Formula; System; Theory; Remark; Result
aqueous cleavage of the Si-N bond of the silicon oxynitride cluster model Si(OSiH3)2(NH2)-NHSiH3 by HF with HCl; with 3 extra water molecules treated explicitly, 1 mol L⁻¹ preassembled etchant, via an associative pathway; r2SCAN-D4/SMD//B3LYP-D4; this method missed its lab check; "relative free energy ΔG of the adduct INT3 at 25 °C with the separated reactants as reference -73.0 kJ mol⁻¹; free energy of the Si–N bond-breaking transition state TS4 relative to the isolated reactants at 25 °C -42.6 kJ mol⁻¹; G(product complex) − G(separated reactants) at 25 °C -100.6 kJ mol⁻¹"
breaking of the germanium-germanium bond in Ge(OH)2F-GeH3 (a molecular model of germanium) by the OH⁻ ion in water; associative attack at 1 molar etchant, with 3 more water molecules included explicitly; LC-ωPBE-D3(BJ)/SMD//B3LYP-D4; this method missed its lab check; "Gibbs free energy of intermediate 3 (bond cleaved, new group on the central atom) relative to the separated reactants at 25 °C 76.1 kJ mol⁻¹; G(TS4) − G(separated reactants) for H transfer at 25 °C 71.3 kJ mol⁻¹; G(product complex) − G(separated reactants) at 25 °C -31.6 kJ mol⁻¹"
aqueous HO2⁻ oxidation of Si–H in SiH(NH2)2-H, a hydrogen-rich nitride or polysilazane cluster model; with 3 extra water molecules treated explicitly, 1 mol L⁻¹ etchant, oxidation via a multistep mechanism; r2SCAN-D4/SMD//B3LYP-D4; this method missed its lab check; "relative free energy ΔG of the adduct INT3 at 25 °C with the separated reactants as reference -32.6 kJ mol⁻¹; Gibbs energy of the fourth transition state relative to the separated reactants (H-O forms, Si-H breaks, O-O breaks and H transfer, 25 °C) 6.6 kJ/mol; G(product complex) − G(separated reactants) at 25 °C -440.0 kJ mol⁻¹"
reaction of the Ta2O5 model cluster TaO(OH)2-OTaO(OH)2 with two molecules of HF in water that breaks the Ta–O bond; microsolvated by 3 additional H2O, c(preassociated etchant) = 1 mol/L, entering ligand first adds to the metal center; LC-ωPBE-D3(BJ)/SMD//B3LYP-D4; "this method missed its lab check; includes the metal's uptake of water; the metal may hold too few waters; forms with a further bridge, which can be much lower, were left out"; third-intermediate free energy relative to infinitely separated reactants (non-water ligand added to the metal, bond still intact, T = 25 °C) -152.2 kJ mol⁻¹
wet-etch reaction in which liquid water breaks the Si-Si bond of silicon modeled as a SiF3-SiH(SiH3)2 cluster; 3 additional explicit water molecules, pure water, associative mechanism; PBE0-D3(BJ)/SMD//B3LYP-D4; this method missed its lab check; "relative free energy ΔG of the adduct INT3 at 25 °C with the separated reactants as reference 6.5 kJ mol⁻¹; Gibbs energy of the fourth transition state relative to the separated reactants (Si-Si breaks and 2 H transfers, 25 °C) 74.2 kJ/mol; G(product complex) − G(separated reactants) at 25 °C -66.1 kJ mol⁻¹"
the aqueous cleavage of the Ge-Ge bond of Ge(OH)2F-GeH3 (a cluster model of germanium) by F⁻; 3 further explicit waters, etchant at 1 mol/L, associative path; ωB97M-V/SMD//B3LYP-D4; this method missed its lab check; "Gibbs free energy of intermediate 3 (bond cleaved, new group on the central atom) relative to the separated reactants at 25 °C 111.3 kJ mol⁻¹; Gibbs free energy change at 25 °C from the separated reactants to transition state 4 (in which 2 H transfers occur) 122.6 kJ mol⁻¹; G(product complex) − G(separated reactants) at 25 °C -7.8 kJ mol⁻¹"
the aqueous cleavage of the Si-H bond of SiH2(NH2)-H (a cluster model of hydrogen-rich nitride or polysilazane) by HF2⁻; 3 further explicit waters, etchant at 1 mol/L, associative path; ωB97M-V/SMD//B3LYP-D4; this method missed its lab check; "Gibbs free energy of intermediate 3 (bond cleaved, new group on the central atom) relative to the separated reactants at 25 °C 18.5 kJ mol⁻¹; G(TS4) − G(separated reactants) for H transfer at 25 °C 33.5 kJ mol⁻¹; G(product complex) − G(separated reactants) at 25 °C -85.2 kJ mol⁻¹"